Computed values

With rev-vdW-DF2, we obtain for HfZrVS6 [P3m1] (remark: doubtful: the cells may differ in a second way, such as a distortion that only some of them made, so their differences needn't come from the stated change) a shortest S nearest-neighbour distance of 2.424 Å. Calculations on platinum digermanide [Pnnm] with LDA yield a theoretical Eg of 0.00 eV. In experiments on it, the band gap is 0 eV (metallic, no gap). Calculations on CoUBa2O6 [Fm-3m] with PBEsol yield an average volume per atom of 14.1 Å^3/atom. With PBEsol, we obtain for Co3ZrGe4 [Pm] an electronic DOS in a window of about ±0.2 eV centered on the Fermi energy of 0.637 states/eV per atom. With r2SCAN, we obtain for Mn4W [I4/m] a total magnetic moment per atom of 1.16 Bohr magnetons per atom. With DD-RSH-CAM, we obtain for carbon diselenide [Pnma] a theoretical Eg of 4.44 eV. Calculations on Ga6YAs7 [R3m] with r2SCAN yield a ΔEf of -0.52 eV atom⁻¹. Calculations on C4H4O2 [P-1] with HSE06+D3 (remark: without LO-TO splitting) yield a highest Γ-point phonon frequency of 3138 cm-1. With r²SCAN+D3(BJ), we obtain for phosphorus trifluoride [P63] (at 1 gigapascals) an average volume per atom of 14.8 Å^3/atom. Calculations on Ga3Cu12Ge [Fmm2] (+0.5% (100) biaxial strain) with r2SCAN yield a first-shell Ga bond distance (max.) of 2.642 Å and a strain along the (100) plane normal of -0.340 %. Calculations on TiMnGaC [P-6m2] with MACE-MPA-0 (machine-learned potential) yield a lowest optical phonon frequency at Γ (imaginary shown as negative) of 82.03 cm-1. Calculations on AlScSrSe4 [P4/nbm] with HSE06 yield a mass density of 3.917 g/cc, a mean nearest-neighbour distance of 2.555 Å, a cell parameter a of 7.831 Å, a c of 6.573 Å and a mean Sc-site bond distance (CN = 4) of 2.576 Å. Calculations on Pt3Pd5W4 [C2] with PBEsol yield a theoretical Eg of 0.00 eV. Calculations on Mn3SnSTe3 [P3m1] with WC yield a largest on-site spin moment of 4.603 μ_B. With PET-OMAD-S (machine-learned potential), we obtain for W5Mo4 [P-3m1] a ΔEf of 0.00 eV atom⁻¹. With PBEsol, we obtain for AlTiO3 [Pnma] (-3% uniaxial deformation along [010]) an electronic DOS in a window of about ±0.4 eV centered on the Fermi energy of 0.443 states/eV per atom, a spin polarization near EF of 95.54 %, a largest on-site spin moment of 0.908 μ_B, a strain energy Es of 4.397 meV/atom and a uniaxial normal stress (compression negative) of -4.894 GPa. With PBEsol+DMFT, we obtain for Ni3S [C2/m] (at 10 gigapascals) a highest long-lived on-site d-electron moment in the paramagnetic (PM) phase of 0.160 μ_B, a largest instantaneous d-shell moment m_inst of 1.020 μ_B and a m*/m_band of 1.624. With TM, we obtain for SnP2 [Pa-3] a ΔEf of -0.07 eV atom⁻¹. With r2SCAN, we obtain for Zn4O3S [I-42m] (+0.8% uniaxial strain along [110]) a theoretical Eg of 1.30 eV. Calculations on Ni5Cu4Sn2Sb [P3m1] with r2SCAN yield a ΔEf of 0.04 eV atom⁻¹. Calculations on ZrSiSe4 [I41/a] with SevenNet-l3i5 (machine-learned potential) yield an average volume per atom of 22.9 Å^3/atom. Calculations on Te2Se [P63mc] (+3% strain along [0001], no Poisson relaxation) with rev-vdW-DF2 yield a hole conductivity effective mass (directional harmonic mean) of 0.270 m_0, a strain energy Es of 2.727 meV/atom and a uniaxial normal stress (compression negative) of 0.938 GPa. Calculations on ZrMnO3 [R3c] (+1.5% biaxial (0001) strain at constant perpendicular cell length) with rigid-ion Morse (force field) yield a strain energy Es of 6.602 meV/atom and a mean in-plane stress (negative in compression) of 5.524 GPa. With HSE06, we obtain for LaCdPS [R-3m] (+5.4% shear strain between [0001] and [1-100]) a theoretical Eg of 1.14 eV. Calculations on C20H14N2O8 [P-1] with SevenNet-l3i5+D3(BJ) (machine-learned potential) yield a lowest optical phonon frequency at Γ (imaginary shown as negative) of 36.57 cm-1. Calculations on MnCa2O3 [Immm] (+1.2% uniaxial deformation along [010]) with WC yield a largest on-site spin moment of 4.506 μ_B. With r2SCAN, we obtain for Zn4SnS3Se2 [Imm2] an average volume per atom of 23.1 Å^3/atom. With LDA, we obtain for a two-dimensional crystal of CrCoS2Br2 (εxx = +2%, other strain components zero, x ∥ shortest lattice vector) an ionization potential (IP) of 5.76 eV. With LDA, we obtain for HfSn2PtS8 [P2/m] a theoretical minimum direct energy gap of 0.919 eV. With PET-MAD-S 1.6 (machine-learned potential), we obtain for AlGa2SbSe3 [Cm] an incompressibility of 32 GPa. With r2SCAN, we obtain for Ni5Fe [Cmmm] (+4.5% uniaxial deformation along [001]) a theoretical Eg of 0.00 eV. With PBEsol, we obtain for ordered Al0.5Ga1.5O3 [R3] (+1% (0001) biaxial strain) a CBM effective mass of 0.26 m_0.